r2SCAN+D3(BJ) predicts that trigonal ZrSeTe in P3m1, No. 156 has a near-Fermi-level density of states (DOS, window half-width ≈ 0.2 eV) of 0.092 states/eV per atom.

WC gives a (110)-oriented surface of monoclinic CuNi in C2/m, No. 12 (4.7 Å thick) a near-Fermi-level density of states (DOS, window half-width ≈ 0.2 eV) of 1.339 states/eV per atom, a spin polarisation of the electronic states near the Fermi level of -73.95 % and a maximum site-projected spin moment of 0.538 μB.

DFT-PBE gives a (111)-oriented surface of cubic Ni in Fm$\bar{3}$m, No. 225 (9.9 Å thick) a near-Fermi-level density of states (DOS, window half-width ≈ 0.2 eV) of 1.625 states/eV per atom, a spin polarisation of the electronic states near the Fermi level of -80.09 % and a maximum site-projected spin moment of 0.680 μB.

r2SCAN+SOC predicts that a (110)-oriented surface of tetragonal BiPdHf in I4mm, No. 107 (9.6 Å thick) has a near-Fermi-level density of states (DOS, window half-width ≈ 0.2 eV) of 0.600 states/eV per atom.

revPBE gives a (100) thin film of SiO$_2$ (~10 Å thick, outermost O replaced by Se) a near-Fermi-level density of states (DOS, window half-width ≈ 0.2 eV) of 0.067 states/eV per atom.

DFT-PBE gives a (010)-oriented surface of monoclinic In$_2$Ni$_3$Sb$_2$ in Cm, No. 8 (4.1 Å thick) a near-Fermi-level density of states (DOS, window half-width ≈ 0.2 eV) of 0.675 states/eV per atom.

DFT-PBE predicts that a (010)-oriented surface of orthorhombic FeB$_4$ in Pnnm, No. 58 (5.3 Å thick) (remark: doubtful) has a near-Fermi-level density of states (DOS, window half-width ≈ 0.2 eV) of 0.470 states/eV per atom.

optB86b-vdW gives a (0001)-oriented surface of hexagonal Cd$_3$Sc in P6$_3$/mmc, No. 194 (9.6 Å thick) (remark: doubtful) a near-Fermi-level density of states (DOS, window half-width ≈ 0.2 eV) of 0.706 states/eV per atom.